First-principles data

| Compound | Symmetry | Method | Computed minimum direct band gap [eV] |
|---|---|---|---|
| trigonal Pb2SnI6 | P3m1, No. 156 | rev-vdW-DF2 | 1.919 |